Simulation summary

HSE06 run on GaAgCl4 (I-4) finished: V/N = 32 Å³/atom